rutile germanium dioxide (space group P4_2/mnm, #136), Co_{Ge} center, charge -2, spin 3/2, about D2h symmetry, nucleus: Ge with 6 O at 1.81 to 1.93 Å, 3.43 Å from the atom with the most spin, mean of 4 alike by PBEsol on HSE06 geometries (remark: the isotropic part lacks core polarization) => ⁷³Ge isotropic HF parameter a -2.75 MHz, uniaxial part (A∥ − A_iso)/2 of the Ge-73 hyperfine tensor -0.08 MHz
germanium-I, Cr_{Ge} center, at the measured lattice, charge -1, spin 3/2, about C3v symmetry, nucleus: Ge with 3 Ge at 2.42 to 2.46 Å and 1 Cr at 2.46 Å, 2.46 Å from the atom with the most spin, mean of 3 alike by r²SCAN on HSE06 geometries (remark: may be spin-contaminated; sensitive to the k-mesh; the isotropic part lacks core polarization) => ⁷³Ge isotropic HF parameter a 25.8 MHz, uniaxial part (A∥ − A_iso)/2 of the Ge-73 hyperfine tensor 2.05 MHz
zinc-blende Si0.5Ge0.5, Pt_{Si} center, an ordered alloy, charge +1, spin 1/2, about C3v symmetry, nucleus: Ge with 3 Si at 2.39 to 2.42 Å and 1 Pt at 2.43 Å, 2.43 Å from the atom with the most spin, mean of 3 alike by HSE06 (remark: sensitive to the k-mesh; rough, as it's sensitive to the k-mesh; the isotropic part lacks core polarization) => ⁷³Ge isotropic HF parameter a -2.02 MHz, uniaxial part (A∥ − A_iso)/2 of the Ge-73 hyperfine tensor -1.83 MHz